[DFT-LDA] trigonal Zr2TiS6 (space group P-31m), P-31m order with 67% unlike pairs: calculated band gap = 0.42 eV